Within optB86b-vdW on r2SCAN geometries, a Cu dopant on a Ta site in N2 Ta1 Ti1 [I41/amd] (ordered phase of the alloy) (remark: not checked against measurements) is found to have an E_sol(Cu), μ_Cu = E_bulk(Cu), μ_Ta = E_bulk(Ta) of 2.69 eV. Within r2SCAN+rVV10 on r2SCAN geometries, an extra Ca atom in amorphous silicon oxycarbide with 9% C and no H (charge 0, mean over cells' lowest sites) (remark: not checked against measurements; the glass is a bond-switching model) is found to have a solution energy relative to bulk Ca of -1.81 eV and a solution energy relative to a free Ca atom of -4.04 eV. Within r2SCAN on r2SCAN+rVV10 geometries, one H2 molecule in fluorinated silicate glass (SiOF) containing 7 at.% F (Si36F8O68 cell) (most stable site in a single supercell, center 2.97 Å from the nearest unperturbed host atom, shortest guest–host distance d(H–F) = 2.82 Å) (remark: not checked against measurements; the glass is a bond-switching model) is found to have an E(host + dissolved gas) − E(host) − E(free gas) of -0.04 eV. A Cu dopant on a C site in Al1 C1 V2 [P63/mmc] was studied in r²SCAN (remark: not checked against measurements), where its solution energy of Cu relative to bulk Cu and diamond equals 5.98 eV. an extra W atom in amorphous Ru37Ta37N26 (relaxed from the largest voids, mean over sites) was studied in r²SCAN (remark: not checked against measurements; a learned potential made the glass), where its solution energy relative to bulk W equals 1.40 eV. Within PBE0-D3(BJ) on r2SCAN+rVV10 geometries, one H2O molecule in organosilica glass (SiCOH) with Si:CH3 = 3:2 (model composition Si27C18O45H54) (most stable site in a single supercell, center 2.63 Å from the nearest unperturbed host atom, shortest guest–host distance d(H–O) = 2.05 Å) (remark: not checked against measurements; the glass is a bond-switching model) is found to have an E(host + dissolved gas) − E(host) − E(free gas) of -0.50 eV. interstitial Li in a-SiN:H with 20 at.% H (defect charge +1, EF at mid-gap, mean over cells (lowest-energy site in each)) was studied in r²SCAN (remark: not checked against measurements; the glass is a bond-switching model; the glass settled further in some cells), where its solution energy relative to bulk Li equals -1.15 eV and its solution energy relative to a free Li atom equals -2.72 eV. F bound to the Cu vacancy in Al2 Cu1 [I4/mcm] (F coordination: 2 Al, incl. E_f(V_Cu) vs. elemental Cu, F source: F2 gas) was studied in r2SCAN+rVV10 on rescaled r2SCAN geometries (remark: not checked against measurements; a site further from the vacancy may bind it more), where its solution energy without ZPE correction equals -1.98 eV and its heat of solution with the ZPE correction calculated in r2SCAN equals -1.95 eV. P trapped at a vacancy in Cu [Fm-3m] (P next to 12 Cu, including the vacancy's formation, P taken from P2 gas) was studied in r²SCAN (remark: not checked against measurements), where its solution energy without ZPE correction equals -0.90 eV and its solution energy E_sol including zero-point energy equals -0.89 eV. Within r²SCAN, a Rh dopant on an Al site in Al1 Ni1 [Pm-3m] (element-rich limits at μi = μi(pure element) or where a vacancy formation energy reaches zero, other compounds neglected) (remark: not checked against measurements) is found to have a solution energy of Rh under Ni-rich conditions, relative to bulk Rh of -0.06 eV and a solution energy of Rh under Al-rich conditions, relative to bulk Rh of 1.00 eV. Within r2SCAN on r2SCAN+rVV10 geometries, one He atom in a-TiO2 (most stable site in a single supercell, center 2.58 Å from the nearest unperturbed host atom, shortest guest–host distance d(He–O) = 2.62 Å) (remark: not checked against measurements; a learned potential made the glass) is found to have an E(host + dissolved gas) − E(host) − E(free gas) of 0.08 eV. H trapped at a vacancy of N in Ta2N [P-31m] (the lowest of the inequivalent N sites, H next to 6 Ta, including the vacancy's formation, H taken from H2 gas, removed N referred to the pure element) was studied in PBEsol on rescaled r2SCAN geometries (remark: not checked against measurements), where its solution energy without ZPE correction equals 2.88 eV and its heat of solution with the ZPE correction calculated in r2SCAN equals 2.89 eV. an extra Li atom in amorphous TiN (relaxed from the largest voids, mean over sites) was studied in r²SCAN (remark: not checked against measurements; a learned potential made the glass; the glass settled further at some sites), where its solution energy relative to bulk Li equals -0.51 eV. Interstitial Cl in W [Im-3m] (most stable site, Cl next to 4 W, Cl taken from Cl2 gas) was studied in r²SCAN (remark: not checked against measurements), where its solution energy without ZPE correction equals 8.39 eV and its solution energy E_sol including zero-point energy equals 8.46 eV. Within r2SCAN+rVV10 on r2SCAN geometries, an extra Sb atom in organosilicate glass (SiCOH) with CH2 as a quarter of its bridges (charge +3, Fermi level at mid-gap, mean over cells' lowest sites) (remark: not checked against measurements; the glass is a bond-switching model) is found to have a solution energy relative to bulk Sb of 9.18 eV and a solution energy relative to a free Sb atom of 6.39 eV. Within HSE06 on r2SCAN geometries, an interstitial Rh atom in organosilicate glass (SiCOH) with CH3:Si = 1:1 (q = 0, ensemble mean over amorphous models, lowest-energy site in each) (remark: not checked against measurements; the glass is a bond-switching model) is found to have a solution energy relative to a free Rh atom of -1.55 eV. an interstitial Cu atom in OSG (SiCOH) with two methyl groups per three Si atoms (q = 0, ensemble mean over amorphous models, lowest-energy site in each) was studied in r²SCAN (remark: not checked against measurements; the glass is a bond-switching model), where its solution energy relative to bulk Cu equals 3.43 eV and its solution energy relative to a free Cu atom equals -0.46 eV. One CO2 molecule in SiBCN (amorphous, 8 at% H, model formula Si28B24N54C8H10) (most stable site in a single supercell, center 2.78 Å from the nearest unperturbed host atom, shortest guest–host distance d(O–H) = 2.41 Å) was studied in r2SCAN+rVV10 (remark: not checked against measurements; the glass is a bond-switching model; for the intact gas, which may also react with the glass), where its E(host + dissolved gas) − E(host) − E(free gas) equals -0.56 eV and its solution-energy zero-point correction ΔE_ZPE equals 0.01 eV. Within RPBE on r2SCAN geometries, a Si dopant on a Ti site in B2 Ti1 [P6/mmm] (element-rich limits at μi = μi(pure element) or where a vacancy formation energy reaches zero, other compounds neglected) (remark: not checked against measurements; may not be converged with the cell's size) is found to have a solution energy of Si under Ti-rich conditions, relative to bulk Si of 5.88 eV and a solution energy of Si under B-rich conditions, relative to bulk Si of 2.77 eV. One Kr atom in bond-switching model of amorphous SiO2 at normal density (most stable site in a single supercell, center 3.21 Å from the nearest unperturbed host atom, shortest guest–host distance d(Kr–O) = 3.26 Å) was studied in r2SCAN on r2SCAN+rVV10 geometries (remark: not checked against measurements; the glass is a bond-switching model), where its E(host + dissolved gas) − E(host) − E(free gas) equals -0.04 eV. Within r²SCAN, an Ru atom dissolved interstitially in amorphous W64B20N16 (optimized from starting points in the largest free-volume pockets, avg. over sites) (remark: not checked against measurements; a learned potential made the glass) is found to have a solution energy relative to bulk Ru of 0.64 eV. A Ta dopant on a Ti site in N1 Ti1 [Fm-3m] was studied in optB86b-vdW on r2SCAN geometries (remark: not checked against measurements), where its E_sol(Ta), μ_Ta = E_bulk(Ta), μ_Ti = E_bulk(Ti) equals 1.55 eV. One He atom in a-AlN (most stable site in a single supercell, center 2.29 Å from the nearest unperturbed host atom, shortest guest–host distance d(He–Al) = 2.34 Å) was studied in r2SCAN on r2SCAN+rVV10 geometries (remark: not checked against measurements; a learned potential made the glass), where its E(host + dissolved gas) − E(host) − E(free gas) equals 0.60 eV. One H2 molecule in amorphous HfO2 (at one cell's lowest site, centred 2.18 Å from the nearest atom of the undisturbed glass, closest contact H to O 1.97 Å) was studied in r2SCAN+rVV10 (remark: not checked against measurements; a learned potential made the glass; for the intact gas, which may also react with the glass), where its E(host + dissolved gas) − E(host) − E(free gas) equals 0.11 eV and its solution-energy zero-point correction ΔE_ZPE equals 0.18 eV.